Calculated properties

MnO4W [C2/c] was studied in HSE06 hybrid DFT, where its calculated band gap equals 3.28 eV.

Within r²SCAN+rVV10, MgMnSe2 [Pna21] is found to have an elastic shear modulus of 15.1 GPa, an elastic modulus of 41.2 GPa, a Poisson coefficient of 0.37, a mass per unit volume of 3.88 g cm⁻³, a B of 52.7 GPa and an elastic anisotropy index Aᵁ of 0.12.

In10S14Sn [Pm] was studied in r2SCAN meta-GGA, where its distance to the convex hull equals 25 meV atom⁻¹, its cohesive energy per atom equals 3.45 eV atom⁻¹, its mass per unit volume equals 4.78 g cm⁻³ and its formation energy with SOC equals -0.706 eV atom⁻¹. Experimentally, In5Sn0.5S7 (alloy, monoclinic) has a density of 4.88 g/cm³ (X-ray).

Within r2SCAN meta-GGA, Ag3La2Ni2 [C2/m] is found to have an average Bader volume per La atom of 22.1 Å3, an average Bader volume per Ni atom of 17.2 Å3 and an average Bader volume per Ag atom of 21.2 Å3.